Calculated properties

Q: What does transition-state theory on PBEsol with r²SCAN+rVV10's prefactor give for a single Cr adatom on Cu(110) (remark: the same calculation in r2SCAN+rVV10 missed its lab check on barriers)?
A: The Γ_hop per path in the easiest direction at 25 °C is 1.6e+09 s⁻¹, the Γ_hop per path in the easiest direction at 100 °C is 6.7e+09 s⁻¹, the Γ_hop per path in the easiest direction at 250 °C is 3.4e+10 s⁻¹ and the Γ_hop per path in the easiest direction at 400 °C is 8.5e+10 s⁻¹.

Q: What does optB88-vdW//rev-vdW-DF2 give for the reaction AlH3(N(CH3)3)* → AlH2(N(CH3)3)* + H* on Al/Cu-terminated η2-CuAl(001) (axes b < c < a) (remark: the same calculation in rev-vdW-DF2 missed its lab check)?
A: The forward activation barrier from the adsorbed reactant is 0.67 eV and the apparent activation energy relative to the gas-phase reactant is -1.50 eV.

Task: estimate the DFT-PBEsol result for rock-salt MgO with 2 Zr for Mg and 2 Mg vacancies in 16 formula units (lowest arrangement found, stress-free, space group C2/m, pseudocubic axes a ≤ b ≤ c) (remark: the same calculation in r2SCAN+rVV10 missed its lab check).
Answer: soft TO mode frequency for E ∥ a 367 cm-1, wavenumber of the soft transverse optical phonon polarised along b 229 cm-1, wavenumber of the soft transverse optical phonon polarised along c 229 cm-1, fraction of the a-axis ionic permittivity due to the soft mode 0.15, soft-mode fraction of the ionic dielectric constant along b 0.23 and ratio of the soft-mode dielectric strength to the ionic permittivity along c 0.23

Task: estimate the DFT-HSE06 result for a Si vacancy near the interface of nitrided SiO₂ on the polar faces of 4H-SiC (6.4 Å into the 4H-SiC from interface 2, the C face, (000-1), of 4H-SiC against nitrided SiO2, at a site bonded to 4 C) (remark: one site in one model; this method missed its lab check).
Answer: (-1/-2) charge transition level above the VBM of 4H-SiC 2.36 eV, EC − ε(-1/-2) of 4H-SiC 0.78 eV, trap energy ET − EV for the -1/-2 transition, with respect to the a-SiO₂ valence band 4.70 eV, trap depth below the conduction band of amorphous SiO₂, -1/-2 transition 2.77 eV, (-2/-3) charge transition level above the VBM of 4H-SiC 2.71 eV and EC − ε(-2/-3) of 4H-SiC 0.43 eV

Q: What does transition-state theory on r²SCAN+rVV10 give for the reaction Si-O + CH3OH → Si-OCH3 + H-O of one molecule with one Si-O bond in HfSiO₄ glass (at one 1.66 Å bond picked as typical, with the attacked Si bonded to 4 O, and the leaving O to 1 Si and 2 Hf at angles of 100° and 101° to the bond) (remark: not checked against measurements; a learned potential made the glass; other bonds change too; may be several orders of magnitude too high; the search is unsure in glasses with a metal; the highest of 2 saddles; includes the molecule's move from another atom, where it may react more easily; a higher saddle may lie on the way; no tunnelling or back reaction)?
A: The base-10 logarithm of the unimolecular rate constant in s⁻¹ for reaction of the pre-reactive complex at 25 °C is -21.1.

Q: What does r²SCAN with semicore states give for an O atom (bonded to 1 In and 2 Zn at 1.92 to 2.05 Å) in amorphous In-Zn-O with In:Zn = 1:2 (defect-free, quenched sample 4) (remark: such values missed their lab check; a learned potential made the glass)?
A: The ¹⁷O C_Q is 5.24 MHz.

Task: estimate the DFT-HSE06 result for a Sb substitutional on N in 2H-aluminum nitride (charge +1, spin 1/2, about C3v symmetry, nucleus: N with 4 Al at 1.87 to 1.92 Å, 3.29 Å from the atom with the most spin, mean of 3 alike).
Answer: atomic p spin population ρp (PAW sphere) 0.026 electrons

Task: estimate the rev-vdW-DF2 result for the reaction Al(CH3)* → Al* + CH3* on Al/Cu-terminated θ-CuAl2(101) (remark: this method missed its lab check).
Answer: forward activation barrier from the adsorbed reactant 0.76 eV

Task: estimate the optB88-vdW//rev-vdW-DF2 result for the reaction 3 MoBr4(g) + SiHCl3(g) + 11/2 H2(g) → Mo3Si(s) + 3/2 Br2(g) + 9 HBr(g) + 3 HCl(g) (remark: this method missed its lab check, putting depositions too far uphill).
Answer: reaction energy without zero-point or thermal corrections 6.04 eV, reaction Gibbs energy at 200 °C with all gaseous species at partial pressures of 1 bar 3.57 eV, reaction Gibbs energy at 300 °C with all gaseous species at partial pressures of 1 bar 3.08 eV and reaction Gibbs energy at 400 °C with all gaseous species at partial pressures of 1 bar 2.61 eV

Q: What does r²SCAN ΔSCF on r²SCAN+rVV10 geometries give for a surface O atom (bonded to H and 2 La; accepting an H bond from O, donating an H bond to Cl; level with the adsorbate-free surface's top heavy atom) beside reacted SiHCl3 (split into Cl2HSi (on O) and Cl (on La)) on hydroxylated hexagonal La₂O₃(0001) surface at a coverage of 10.0 OH nm⁻² (coverage 0.83 per nm²) (remark: its lab check passed, but had no case like this; one of several forms of this termination; the surface is metastable, as it has a lower form; the substrate's O line converged slowly; other products may be lower; a little less sure, as it converged slowly)?
A: The O 1s CLS relative to the substrate component is 2.47 eV and the O 1s final-state shift vs. the substrate line is 1.40 eV.

Task: estimate the DFT-HSE06 result for S on O's site in beta-Ga2O3 [C2/m] (charge +1, spin 1/2, on the O site with 3 Ga at a mean 1.91 Å, about C1 symmetry, nucleus: Ga with 5 O at 1.92 to 2.12 Å and 1 S at 2.32 Å, 2.32 Å from the atom with the most spin) (remark: this charge is never the stable one).
Answer: local spin population from Voronoi analysis -0.001 electrons, spin-up minus spin-down s occupation in the atom's PAW sphere -0.002 electrons and atomic p spin population ρp (PAW sphere) -0.003 electrons

Task: estimate the DFT-r2SCAN result for Ge on Y's site in cubic Y2O3 [Ia-3] (on the Y site with 6 O neighbours at a mean 2.28 Å, net spin 0 μB at charge -1 and 1 μB at charge -2, in a metastable form at charge -1).
Answer: mass-weighted atomic displacement between the relaxed -1 and -2 charge states 6.08 amu^½ Å and largest shift in atomic position between the relaxed -1 and -2 charge states 0.65 Å

Task: estimate the CCSD(T)//ωB97X-D3(BJ) result for the gas-phase dissociation SiPhF2 → SiF2 + Ph (remark: not checked against measurements).
Answer: BDE(0 K) 2.18 eV

Q: What does DFT-r2SCAN give for Ru substituting for W at the (112)[1-10] symmetric tilt grain boundary in C11b WSi2 (one solute atom per 0.82 nm²) (remark: not checked against measurements)?
A: The solute segregation energy to the energetically preferred site from a substitutional site in bulk WSi₂ (negative if bound) is -0.39 eV.

Task: estimate the dielectric-dependent r²SCAN hybrid on r²SCAN geometries result for N substituting for Si at the Si core of an intrinsic (vacancy-type) Frank partial in silicon carbide [P6₃mc] (4H polytype, Burgers vector 1/4[0001], line along ⟨11-20⟩, fault plane (0001), lowest core structure found, one defect per 12.3 Å of line) (remark: the same calculation in r2SCAN missed its lab check in Si; the core shifts or is rebuilt, so it depends on the defects' spacing).
Answer: dislocation binding energy of the defect with charge +1, positive if attractive 5.92 eV

Q: What does B3LYP-D4/C-PCM with no outer waters give for aqueous [Ti(H2PO4)2(OH)3(H2O)]⁻ (octahedral, singlet, ligand bound by 2 phosphoryl O, protonated at phosphoryl O ×4; ligand, in any protonation state: phosphate)?
A: The shortest Ti–O(phosphoryl) bond length is 2.033 Å, the longest Ti–O(phosphoryl) distance is 2.075 Å, the smallest Ti–O bond length to a hydroxido ligand is 1.833 Å, the longest Ti–O(hydroxo) distance is 1.915 Å and the Ti–OH₂ distance is 2.207 Å.

Task: estimate the r²SCAN+rVV10//rev-vdW-DF2 result for the reaction CoCl* → Co* + Cl* on Co/Si-terminated CoSi2(110) (remark: this method puts whole depositions too far uphill).
Answer: reaction energy for separately adsorbed reactants and products -0.54 eV

Task: estimate the r²SCAN+rVV10 result for Ti_2 on unpassivated Ge(100) p(2×2) (buckled-dimer reconstruction) (lowest form found, including any reaction with the surface) (remark: this method missed its lab check; an atom lies within the surface; includes the cost of raising sunken adatoms to the surface; it reacts with the surface, and a lower structure may well be missing).
Answer: per-atom dissociation energy of the supported cluster into isolated adatoms -0.19 eV

Task: estimate the binary-encounter-Bethe (BEB) theory on G0W0 levels//ωB97X-D3(BJ) result for gaseous RuCl(OH) (name: chloro(hydroxo)ruthenium) (remark: not checked against measurements).
Answer: total electron-impact ionization cross section at 70 eV 11.3 Å², total electron-impact ionization cross section at 100 eV 11.1 Å², total electron-impact ionization cross section at 200 eV 9.03 Å², total electron-impact ionization cross section at 500 eV 5.42 Å² and total electron-impact ionization cross section at 1000 eV 3.31 Å²

Task: estimate the LAK on r²SCAN geometries result for an O atom (bonded to 3 In at 2.08 to 2.14 Å) in amorphous In-Zn oxide (In:Zn = 2:1) (defect-free, quenched sample 7) (remark: such values missed their lab check; a learned potential made the glass).
Answer: ¹⁷O C_Q 4.53 MHz

Q: What does r²SCAN+rVV10 on rev-vdW-DF2 geometries give for an ordered monolayer of the thiol C6HF5S (R-SH → RS* + ½ H2, R = pentafluorophenyl) on bare RuAl(110) surface (2.66 molecules per nm², 1 per cell) (remark: this kind of calculation missed its lab check; r2SCAN+rVV10's magnetism here may be an artefact; such changes were mostly too negative; a packing with broken molecules is lower, so the layer may not last)?
A: The coating-induced work function change is 0.17 eV.

Q: What does ωB97M-V/C-PCM//B3LYP-D4 give for the aqueous-phase water attack that cleaves the Si-O bond of a low-k carbon-doped oxide model (the Si(CH₃)₂(OH)-OH cluster) (3 further explicit waters, in pure water, associative path) (remark: this method missed its lab check; the change with temperature is unreliable)?
A: The log10 of the Eyring rate constant per bond (s⁻¹) in pure water at 80 °C is -9.5 and the log10 of the Eyring rate constant per bond (s⁻¹) in pure water at 160 °C is -7.2.

Task: estimate the DFT-r2SCAN result for the S–vacancy complex (S_N–V_Ga) in hexagonal gallium nitride (net spin 3 μB at charge +1 and 2 μB at charge 0, in a metastable form at charge 0) (remark: the spin is unsure; such barriers missed their lab check, and real ones can be far lower).
Answer: Marcus barrier height for hole trapping at the defect with charge 0 0.03 eV

Q: What does HSE06 ΔSCF on r²SCAN+rVV10 geometries give for a C atom (in a molecule with no bond to the surface; bonded to 3 H and C; one of 6 alike) of intact adsorbed W(NtBu)2(NMe2)2 on (101) surface of α-cristobalite SiO₂ bearing 2.4 trimethylsiloxy and 2.4 OH groups per square nanometer (coverage 0.61 per nm²) (remark: not checked against measurements; one of several forms of this termination)?
A: The core-level C 1s binding-energy shift (relative to C bonded to 3 H and C in gaseous W(NtBu)2(NMe2)2) is -0.62 eV.

Task: estimate the r²SCAN ΔSCF on r²SCAN+rVV10 geometries result for a Ru atom (in C8H10O2Ru; bonded to 6 C, and to 3 Ta of the surface) of the adsorbed product of the step Ru(dmbd)(CO)3 → Ru(dmbd)(CO)2* + CO* (dmbd = 2,3-dimethylbutadiene) on clean Ta(110) (coverage 0.81 per nm²) (remark: its lab check passed, but had no case like this; its calibration, in a metal, may not carry over; the product may have lower forms; less sure for a transition metal in a compound).
Answer: Ru 3d5/2 core-level binding energy (CLBE, Fermi-level reference, aligned to one measured peak) 280.06 eV

Task: estimate the DFT-r2SCAN result for Sb hopping between interstitial positions in titanium monosilicide [Pnma] (axes b < c < a).
Answer: QTAIM (Bader) net atomic charge of Sb at the saddle point -0.98 e, Sb magnetic moment at the saddle point 0 μ_B, V_rel (saddle point) 34.6 Å³, shortest Sb–Ti separation in the transition-state geometry 2.41 Å and shortest Sb–Si separation in the transition-state geometry 2.51 Å

Q: What does r²SCAN with HSE06 band edges give for a C substitutional on S in sphalerite (zinc sulfide) (in the growth that favours it most, with chemical potentials relative to the elements of 0 eV for C and -1.97 eV for S) (remark: not checked against measurements)?
A: The E_form at the VBM (q = +3) is 3.17 eV, the E_form at the VBM (q = +2) is 3.49 eV, the E_form at the VBM (q = 0) is 4.42 eV, the E_form at the VBM (q = -1) is 5.46 eV, the E_form at the VBM (q = -2) is 7.47 eV and the defect formation energy E^f for a mid-gap Fermi level is 3.77 eV.

Task: estimate the G0W0@ωB97X-D3(BJ)//ωB97X-D3(BJ) result for gaseous SnMe3(SMe) (name: (methanethiolato)trimethyltin) (remark: not checked against measurements).
Answer: binding energy of the occupied level numbered 8 from the HOMO, degenerate sets counted once 15.4 eV, binding energy of the occupied level numbered 9 from the HOMO, degenerate sets counted once 19.8 eV, binding energy of the occupied level numbered 10 from the HOMO, degenerate sets counted once 22.0 eV, binding energy of the occupied level numbered 11 from the HOMO, degenerate sets counted once 22.5 eV and binding energy of the occupied level numbered 12 from the HOMO, degenerate sets counted once 23.9 eV

Q: What does r²SCAN+rVV10 give for a surface O atom (bonded to 2 Zr, and to C of the adsorbate; 0.1 Å above the adsorbate-free surface's top heavy atom) beside intact adsorbed W(CO)6 on clean monoclinic ZrO₂(1̄11) surface (coverage 0.75 per nm²)?
A: The shortest O–Zr bond is 2.14 Å, the longest O–Zr bond is 2.32 Å and the bond length between surface O and adsorbate C is 1.32 Å.

Q: What does RPBE on r²SCAN geometries give for substitutional Au on the Mo site in amorphous Mo₂C (mean over sites) (remark: not checked against measurements; a learned potential made the glass; some hops differ from the host atom's; sites were chosen for an easy hop of the host's atom)?
A: The Eb(solute–V_Mo), neighbouring pair, positive for attraction is 0.37 eV.

Q: What does RPBE give for Nb_6 on O-terminated TiN(111), O filling every site of the next N layer (lowest form found, unreacted with the surface) (remark: the same calculation in r2SCAN+rVV10 missed its lab check; a larger cell may hold a lower, longer shape; an idealized termination)?
A: The per-atom dissociation energy of the supported cluster into isolated adatoms is 0.01 eV, the formation energy per atom with respect to bulk metal is 1.66 eV and the binding energy per atom relative to free atoms (positive = bound) is 4.72 eV.

Task: estimate the PBE0-D3(BJ)//ωB97X-D3(BJ) result for the gas-phase ion-pair formation e⁻ + Ti(NH2)3(NMe2) → Ti(NH2)3⁻ + NMe2⁺ (rearranged) + e⁻ (remark: not checked against measurements; a ground state's spin is unsure).
Answer: thermochemical threshold at 0 K 9.17 eV